{"compound": "KMoF6", "space_group": "Immm, orthorhombic", "method": "r2SCAN+U", "magnitude of the VBM offset between spin channels [eV]": 2.98}
{"compound": "GdLu(PO4)2", "space_group": "I-4m2, tetragonal", "method": "r²SCAN", "magnitude of the VBM offset between spin channels [eV]": 0.01}
{"compound": "RbFeInF6", "space_group": "C2, monoclinic", "method": "r2SCAN+U", "magnitude of the VBM offset between spin channels [eV]": 1.95}
{"compound": "FrMoF6", "space_group": "Immm, orthorhombic", "method": "r2SCAN+U", "magnitude of the VBM offset between spin channels [eV]": 2.99}